LaPtSn [No. 187] / HSEsol / electronic density of states near the Fermi level (within about 0.2 eV): 0.327 states/eV per atom / Fermi velocity averaged over the Fermi surface: 6.097 10⁵ m/s
Ti<sub>3</sub>Ta<sub>2</sub>Zn [No. 65] / LDA (VWN) (remark: doubtful: the cells may differ in a second way, such as a distortion that only some of them made, so their differences needn't come from the stated change) / electronic density of states near the Fermi level (within about 0.2 eV): 1.252 states/eV per atom
TiRu<sub>2</sub>RhAl<sub>2</sub> [No. 65], +2.4% strain along [010], no Poisson relaxation / LDA / electronic density of states near the Fermi level (within about 0.2 eV): 0.428 states/eV per atom
MoAl<sub>2</sub> [No. 59], constrained to the TiAl<sub>2</sub> lattice / HISS / electronic density of states near the Fermi level (within about 0.2 eV): 0.444 states/eV per atom
TaW<sub>3</sub>Mo<sub>4</sub> [No. 47], constrained to the TaNb<sub>3</sub>Mo<sub>4</sub> lattice / WC / electronic density of states near the Fermi level (within about 0.2 eV): 0.542 states/eV per atom
antiperovskite Sc3InN [Pm-3m], -3.6% uniaxial strain along [110], other dimensions held / HSE06 / electronic density of states near the Fermi level (within about 0.2 eV): 0.383 states/eV per atom / strain energy: 18.45 meV atom⁻¹ / axial stress under uniaxial loading (tensile positive): -9.754 GPa
ZrWV<sub>4</sub> [No. 216] / WC / electronic density of states near the Fermi level (within about 0.2 eV): 1.503 states/eV per atom
LaCoSn5 [P4/mmm] / optB86b-vdW / electronic density of states near the Fermi level (within about 0.2 eV): 0.624 states/eV per atom
Ta<sub>2</sub>MoSe<sub>4</sub>Te<sub>2</sub> [No. 156], uniaxial strain ε = -2.4% along [11-20] / rVV10 / electronic density of states near the Fermi level (within about 0.2 eV): 0.679 states/eV per atom / strain energy: 5.227 meV atom⁻¹ / axial stress under uniaxial loading (tensile positive): -2.903 GPa
NbGe [P213] / r²SCAN / electronic density of states near the Fermi level (within about 0.2 eV): 0.393 states/eV per atom
Ti<sub>2</sub>RhPtGa<sub>2</sub> [No. 187], (0001) in-plane biaxial strain of +0.8% / BLYP / electronic density of states near the Fermi level (within about 0.2 eV): 0.621 states/eV per atom / strain energy: 1.619 meV atom⁻¹ / mean in-plane stress σ<sub>∥</sub> (positive = tensile): 2.094 GPa
TiNb<sub>4</sub> [No. 12] / optB88-vdW / electronic density of states near the Fermi level (within about 0.2 eV): 1.536 states/eV per atom
InB<sub>3</sub>As<sub>2</sub>SbP [No. 6] / WC / electronic density of states near the Fermi level (within about 0.2 eV): 0.226 states/eV per atom
CdGeN2 [R-3m] / PBEsol / electronic density of states near the Fermi level (within about 0.2 eV): 0.175 states/eV per atom / Fermi velocity averaged over the Fermi surface: 2.672 10⁵ m/s / stiffness matrix element C11: 96.73 GPa / stiffness matrix element C12: 50.70 GPa / stiffness matrix element C13: 69.10 GPa / stiffness matrix element C33: 245.2 GPa
AuIn<sub>2</sub> [No. 123] / r2SCAN-L / electronic density of states near the Fermi level (within about 0.2 eV): 0.392 states/eV per atom
TaRu<sub>5</sub> [No. 123], constrained to the TaCu<sub>5</sub> lattice / r²SCAN / electronic density of states near the Fermi level (within about 0.2 eV): 1.010 states/eV per atom / direction-averaged ω<sub>p</sub>: 7.496 eV / ω<sub>p</sub> (basal plane): 8.264 eV / Drude plasma energy ħω_p along the c axis: 5.655 eV / orientationally averaged ρλ figure of merit: 5.123 10⁻¹⁶ Ω m² / in-plane ρλ product: 4.142 10⁻¹⁶ Ω m²
YCu<sub>2</sub>Al<sub>3</sub> [No. 191], sheared by +4.5% between the [0001] and [11-20] axes / r²SCAN / electronic density of states near the Fermi level (within about 0.2 eV): 0.241 states/eV per atom / strain energy: 9.024 meV atom⁻¹ / shear stress: 3.892 GPa
Au<sub>2</sub>Al [No. 12] / N12 / electronic density of states near the Fermi level (within about 0.2 eV): 0.259 states/eV per atom
YPdIn [P-62m] / HSE06 / electronic density of states near the Fermi level (within about 0.2 eV): 0.526 states/eV per atom
HfZr3C2N2 [Cmmm] / HSE06 / electronic density of states near the Fermi level (within about 0.2 eV): 0.227 states/eV per atom
Ir<sub>2</sub>ZnGa [No. 123], constrained to the Ir<sub>2</sub>ZnAl lattice / HISS+SOC / electronic density of states near the Fermi level (within about 0.2 eV): 0.171 states/eV per atom / Fermi velocity averaged over the Fermi surface: 11.25 10⁵ m/s
ZrTiRu2N4 [Pmmm] / HSE06 / electronic density of states near the Fermi level (within about 0.2 eV): 0.235 states/eV per atom / spin polarization ratio near the Fermi energy: -47.38 % / maximum site-projected spin moment: 0.262 μB
Ta<sub>2</sub>SiP [No. 99], constrained to the W<sub>2</sub>SiP lattice / HSE06 / electronic density of states near the Fermi level (within about 0.2 eV): 0.343 states/eV per atom / Fermi velocity averaged over the Fermi surface: 5.416 10⁵ m/s
W<sub>2</sub>Mo [No. 69] / r²SCAN / electronic density of states near the Fermi level (within about 0.2 eV): 0.454 states/eV per atom / Fermi velocity averaged over the Fermi surface: 7.916 10⁵ m/s / direction-averaged ω<sub>p</sub>: 7.538 eV / orientationally averaged ρλ figure of merit: 8.255 10⁻¹⁶ Ω m²